Computed values

revM06 predicts that the neutral point defect $\mathrm{V_{Ag}}$ in tetragonal AgFeI$_4$ (space group I$\bar{4}$) (30-atom cell) (remark: not the ground state) has a net magnetic moment of the simulation cell (spin only) of 24 μB and a largest local spin magnetic moment μ$_{spin}$ of 3.937 μB.

r2SCAN meta-GGA gives the neutral point defect $\mathrm{Xe_{i}}$ in rhombohedral MnCr$_2$GeSe$_6$ (space group R3) (30-atom cell) a largest atomic shift in the host crystal of 1.815 Å.

DFT (PBEsol) gives the neutral point defect $\mathrm{V_{Pb}}$ (site 4 of 4) in orthorhombic Pb$_6$Se$_5$Te (space group Pmmm) (24-atom cell, from the pure elements) a defect formation enthalpy ΔH$_f$ of 2.23 eV.

r2SCAN+D3(BJ)-ATM predicts that Sn2Ge7Si3 (space group Cm) has a formation enthalpy of 0.10 eV per atom.

DFT-LDA gives the neutral point defect $\mathrm{Hf_{Fe}}$ in tetragonal Hf$_3$Fe$_2$In (space group P4/mmm) (24-atom cell) an electronic DOS in a window of about ±0.4 eV centered on the Fermi energy of 0.801 states/eV per atom.

optPBE-vdW gives tetragonal Mg$_5$Cu$_4$Zn (space group P4/mmm) (remark: doubtful: it includes the strain energy of another functional's geometry) a formation enthalpy of -0.12 eV per atom.

MS0 gives Cd6SSe5 (space group Cmmm) (remark: doubtful: it includes the strain energy of another functional's geometry) a formation enthalpy of -0.46 eV per atom.

HSE06 hybrid DFT gives monoclinic Ta$_{10}$W (space group C2/m) a calculated energy gap of 0.00 eV.

r2SCAN meta-GGA predicts that the neutral point defect $\mathrm{Co_{Sc}}$ in cubic ScCo$_4$Au (space group F$\bar{4}$3m) (24-atom cell, from the pure elements) has a defect formation enthalpy ΔH$_f$ of 1.92 eV.

SOGGA gives the point defect $\mathrm{Rh_{Co}}$ in L12 CoPt$_3$ (1 in 8) (remark: doubtful) a net magnetic moment of the simulation cell (spin only) of 20.57 μB.

HSE06 hybrid DFT gives a (001)-oriented film of V$_4$Pd$_5$ (about 7 Å thick) an electronic DOS in a window of about ±0.2 eV centered on the Fermi energy of 0.544 states/eV per atom.

MACE-MPA-0 (machine-learned potential) predicts that Fe2CoNi3 (space group Cmmm) has a formation enthalpy of -0.05 eV per atom.